Calculated properties

When a neutral missing N atom (next to 6 Nb) in TaNbCN (P3m1) (32-atom cell) is calculated with DFT-PBEsol, the mean outward shift of the defect site's first shell of neighbours is -0.021 Å and the largest shift of a host atom is 0.037 Å. When a neutral Y-on-Sc antisite defect (site 2 of 2) in YSc<sub>2</sub>InN<sub>4</sub> (I-4m2) (under +2.25% of biaxial strain in the (001) plane, 32-atom cell) is calculated with DFT-PBEsol, the mean outward shift of the defect site's first shell of neighbours is 0.061 Å and the largest shift of a host atom is 0.081 Å.